Simulation summary

HSE06 on r2SCAN geometries gives an O atom (bonded to 2 In and 2 Zn at 1.96 to 2.18 Å) in amorphous oxide of In and Zn in the atomic ratio 1:2 (defect-free quenched configuration #6) (remark: such values missed their lab check; a learned potential made the glass) a ¹⁷O quadrupole coupling C_Q (eQV_zz/h) of -1.50 MHz.